* AuAg (R3̄m, #166): EAM (force field) volume 16.8 Å³ per atom
* Ti₄IrAu₃ (P4/mmm, #123): SCAN density of states within about 0.2 eV of the Fermi level 1.273 states/eV per atom
* K₂AgSbI₆ (Fm3̄m, #225): HSE06@PBE theoretical smallest direct gap 2.028 eV
* β′-AgZn (Pm3̄m, #221), -0.5% uniaxial strain along [111]: PBE+D3 density of states within about 0.2 eV of the Fermi level 0.249 states/eV per atom, mean Fermi velocity 14.07 10⁵ m/s
* ZrNb2MoN4 (Cm), +3% biaxial strain in the (100) plane, other dimensions held: r²SCAN density of states within about 0.2 eV of the Fermi level 0.247 states/eV per atom, energy relative to the unstrained cell 34.72 meV/atom, mean in-plane stress, positive in tension 16.12 GPa
* Hf₃Zr₃Al₆C₁₀ (P3̄m1, #164): PET-OMAD-S (machine-learned potential) lowest optical phonon at the zone centre (negative if imaginary) 49.75 cm⁻¹
* Ga₄AlSb₅ (I4̄, #82): PBE hole mass (harmonic mean over directions) 0.059 m_e
* Sr2MgIrO6 (Fm-3m), -3.6% biaxial strain in the (001) plane: PBEsol (remark: not the ground state) density of states within about 0.2 eV of the Fermi level 0.601 states/eV per atom, spin polarisation near the Fermi level 1.31 %, largest spin moment on one atom 0.508 μB
* GeSc₂Se₂Te₂ (I4̄m2, #119), -0.8% biaxial strain in the (001) plane: LDA volume 24.6 Å³ per atom
* Mg₂NiF₆ (P4₂/mnm, #136): PBE+U formation energy -3.35 eV per atom
* AlIn₂GaO₆ (R3, #146): vdW-DF2 hole mass (harmonic mean over directions) 1.801 m_e
* Ag₂In₂Bi (Cm, #8): PET-OMAD-S (machine-learned potential) (remark: doubtful: it relaxed to a cell whose proportions differ from the given one's by over 8%) lowest optical phonon at the zone centre (negative if imaginary) 40.26 cm⁻¹